Calculated properties

GaAl₇N₈ (No. 8), nitrogen-site selenium, ordered alloy, site 4b, coordination 3 Al + 1 Ga, mean host bond length 1.90 Å; HSE06; distance between Se and its nearest neighbor Al in the +1 charge state 2.27 Å; Se off-site displacement, q = +1 0.07 Å; distance between Se and its nearest neighbor Al in the 0 charge state 2.28 Å; Se off-site displacement, q = 0 0.16 Å; distance between Se and its nearest neighbor Al in the -1 charge state 2.28 Å; Se off-site displacement, q = -1 0.23 Å